DFT results

vacuum-separated ZrO2 (010) slab containing 6 cation planes and constructed from the non-centrosymmetric orthorhombic structure (space group Pca2_1), polar axis c, with 2 × (O replaced by NH) on each face per 27 Å² cell by r²SCAN+rVV10 (remark: not checked against measurements) → surface stress along the 5.08 Å cell edge (tensile positive) -5.41 N/m, surface stress σs perpendicular to the 5.08 Å cell vector (negative if compressive) -0.68 N/m, magnitude of the surface shear stress along the 5.08 Å cell edge 0.00 N/m
amorphous Al2O3 with 7.2×10¹⁴ OH/cm², Mo(CO)6 adsorbed on a full inhibitor layer of benzenethiol (bound by PhSH + OH* → C6H5S* + H2O; 2.7 per nm²), 1.11 nm² cell, gas at 10 Pa by transition-state theory on rev-vdW-DF2//r²SCAN+rVV10 (remark: not checked against measurements; one patch of a glass that a learned potential made; the slab has a lower form; with estimated vibrations) → log10 of the equilibrium fractional coverage by the intact molecule at 250 °C, ignoring reactions -6.1
the reaction AlClI3* → AlI3* + Cl* on Al/Rh-terminated RhAl(110) by r²SCAN+rVV10//rev-vdW-DF2 (remark: this method puts whole depositions too far uphill) → reaction energy relative to isolated adsorbed species, without coadsorbate interactions -0.40 eV
Zr5InPb3 (space group #193), r2SCAN structure by HSE06 + Boltzmann transport with a constant mean free path (remark: the same calculation in r2SCAN missed its lab check; so anisotropic that a polycrystal's value can lie far from the mean) → initial slope dρ_H/dB of the ordinary Hall resistivity for B ∥ a at 295 K (negative if electron-like) -1.89 ×10⁻¹⁰ m³/C, low-field ordinary Hall coefficient RH at 295 K for B ∥ c -9.47 ×10⁻¹⁰ m³/C, directionally averaged low-field Hall coefficient R0 at T = 295 K -4.42 ×10⁻¹⁰ m³/C
TiO2:Al,F (rutile, 1 Al_Ti + 1 F_O in 8 f.u.), lowest arrangement found, (101) film clamped to the lattice of RuO2, space group P1, the ideal rutile cell's axes by PBEsol (remark: not checked against measurements; for one orientation of the dopants; undoped rutile TiO2 comes out much too soft; includes local shifts around the defects) → average polar shift of Ti in the a direction 0.014 angstrom, site-averaged Ti polar displacement δb 0.014 angstrom, mean Ti polar displacement along the c axis 0.054 angstrom, P_ion (formal charges) 9.8 μC/cm²
hexagonal lanthanum(III) oxide, Al_La, charge +1, spin 1/2, about Cs symmetry, nucleus: La with 7 O at 2.35 to 2.77 Å, 4.98 Å from the atom with the most spin, mean of 2 alike by PBEsol on HSE06 geometries → net unpaired spin inside the atomic Voronoi polyhedron 0.000 electrons
pristine Cu(111), Br atom (in Br3Si; bonded to Si, and to Cu of the surface; one of 2 alike) of reacted SiBr4 (split into Br3Si (on Cu) and Br (on Cu)), coverage 1.14 per nm² by r²SCAN on r²SCAN+rVV10 geometries (remark: other products may be lower) → Br Bader charge (ground state) -0.59 e, Bader atomic charge q(Br) in the core-hole final state, hole charge counted -0.02 e, extra electrons in the adsorbate's Bader volumes with the core hole relative to the ground state (overestimate of charge transfer) 0.64, highest minus lowest initial-state Br 3d5/2 core-level shift (CLS) among like atoms 0.14 eV
Zn(C2H5)Cl adsorbed on Ir(111) by rev-vdW-DF2 (remark: a bond is so stretched that an adsorbate may be little more than its pieces; some starts fell apart, so it may be short-lived) → change in zero-point energy upon adsorption -0.01 eV, q_Bader(ads) 0.00 e, work function shift on adsorption at 1 adsorbate per 1.03 nm² -0.21 eV, highest harmonic wavenumber of the adsorbate 3005 1/cm
gas-phase dissociative electron attachment e⁻ + ZrCp2Me → ZrCpMe + Cp⁻ by B2GP-PLYP-D3(BJ)//ωB97X-D3(BJ) (remark: not checked against measurements) → 0 K thermochemical limit for the reaction 3.04 eV
the gas-phase dissociation MoF2Cl4⁻ → MoF2Cl3⁻ + Cl by ωB97M-V//ωB97X-D3(BJ) (remark: not checked against measurements; far from the other functionals) → energy change on dissociation at 0 K 2.25 eV
N(CH3)2 transfer from adsorbed Al(N(CH3)2)2Cl to the Al-terminated Al3Ti(110) surface to leave adsorbed Al(N(CH3)2)Cl by optB88-vdW//rev-vdW-DF2 (remark: the same calculation in rev-vdW-DF2 missed its lab check) → reaction barrier measured from the adsorbed reactant 0.87 eV, ETS − E(gas-phase reactant) -1.98 eV
orthorhombic Pbca (antipolar) ZrO2 doped with Al at a 6.25% cation-site fraction and O-deficient through 1.56% compensating and 1.56% uncompensated O-site vacancies, stress-free, one quasi-random Zr30Al2O62 cell by PBEsol (remark: not checked against measurements) → energy above the polar orthorhombic phase (Pca2_1) 16.6 meV per formula unit
charge-compensated Ca-doped HfO2, space group Pbcn (No. 60), 3.12% cation-site doping, 1.56% of O sites vacant, stress-free, one quasi-random Hf31CaO63 cell by HSE06 on r²SCAN+rVV10 geometries (remark: not checked against measurements) → ΔE_HOMO relative to the polar Pca2_1 phase, aligned at the anions -0.29 eV, ΔEC relative to the polar Pca21 phase (aligned at the anions) -0.20 eV
initially clean asymmetric-dimer Si(100)-p(2×2) with F added to a coverage of 10.2 × 10¹⁴ atoms/cm², recoil ejection of F from the surface, kick along the outward normal to the F atom, which has 1 F-Si bond to the surface and is outermost, 1.18 nm² cell at 0 K by r2SCAN (remark: Bader's method divides the host's own bonds unreliably) → average net atomic charge (Bader) per Si atom bonded to it before the recoil is applied 0.93 e
m-hafnium dioxide, Mg_Hf, charge 0, atom: O with 1 O at 1.50 Å, 1 Mg at 2.06 Å and 1 Hf at 2.19 Å, 2.1 Å from the defect by PBEsol ΔSCF on r²SCAN geometries (remark: such values missed their lab check; less sure, as charge may have moved towards the hole) → O 1s binding energy shift with respect to the corresponding site in the pristine bulk 1.95 eV, O 1s XPS chemical shift vs. the mean of all oxygen sites in the defect-free crystal 1.71 eV
4H-silicon carbide, Ti_Si, in its lowest form at each charge by r2SCAN (remark: not checked against measurements) → lowest principal value of the force dipole tensor at defect charge q = 0 (positive when it dilates the crystal) 4.8 eV, middle principal value of the elastic dipole tensor Pij at q = 0 (positive = expands the crystal) 8.8 eV, largest principal value of the elastic dipole tensor in charge state 0 (positive for lattice expansion) 8.8 eV
gaseous AlCl2(NHMe), name: dichloro(methylamido)aluminium by ωB97M-V//ωB97X-D3(BJ) → weight of N-centered 2p orbitals in the vertical-ionization hole orbital 76 %, weight of H-centered 1s orbitals in the vertical-ionization hole orbital 11 %, rms radius of the hole orbital for vertical ionization 1.4 angstrom
gaseous WO2Me, name: methyldioxotungsten by ωB97M-V without VV10//ωB97X-D3(BJ) (remark: not checked against measurements) → static isotropic electronic polarizability α_iso 8.78 Å^3
anatase titania (space group #141), Fe_Ti, charge +1, spin 3/2, about D2d symmetry, nucleus: O with 1 Fe at 1.85 Å and 2 Ti at 1.98 Å, 1.85 Å from the atom with the most spin, mean of 2 alike by HSE06 (remark: a lower, rearranged state exists) → smallest-magnitude principal value of the ¹⁷O hyperfine tensor -3.37 MHz, intermediate-magnitude principal value of the ¹⁷O hyperfine tensor 8.44 MHz, largest-magnitude principal value of the ¹⁷O hyperfine tensor -17.4 MHz, A_iso^core(¹⁷O) 0.53 MHz
clean (10-10) surface of GaN, reaction SiMe3(NMe2) → SiMe3* + NMe2* (dissociative adsorption), 0.99 nm² cell by r²SCAN+rVV10 → Si-N internuclear distance across the new bond in the optimized product structure 1.80 angstrom, N-Ga internuclear distance across the new bond in the optimized product structure 1.87 angstrom
Al-Ta co-doped m-HfO2 (P21/c), 6.25 cat% Al and 6.25 cat% Ta, clamped to the polar phase's (001) plane at +2% biaxial strain, in its own lowest orientation, one quasi-random Hf28Al2Ta2O64 cell by r²SCAN+rVV10 → average AIM (Bader) charge of Al 2.60 e, average AIM (Bader) charge of Hf 2.72 e, average AIM (Bader) charge of Ta 3.04 e, average AIM (Bader) charge of O -1.37 e
gaseous Hf(NH2)3, name: triamidohafnium by binary-encounter-Bethe (BEB) theory on Hartree-Fock orbitals with an ωB97M-V threshold (remark: not checked against measurements; Hartree-Fock's electronic state may differ from DFT's) → maximum total electron-impact ionization cross section 12.8 Å², electron energy E_max at peak ionization cross section 72 eV
SiFCH3* decomposition to CH3* + SiF* on an Si-terminated PtSi(011) slab with axes labelled so that b < a < c by rev-vdW-DF2 (remark: not checked against measurements) → reaction energy relative to isolated adsorbed species, without coadsorbate interactions -0.53 eV
reaction Ru(C2H5)Cp(CO)2(g) + 2 CH3CH2OH(g) → Ru(s) + 2 CH3CHO(g) + 7/2 C2H4(g) + 2 CO(g) by ωB97M(2) with measured sublimation enthalpies (remark: the same calculation in ωB97M-V missed its lab check) → ΔH_298K for the reaction 3.78 eV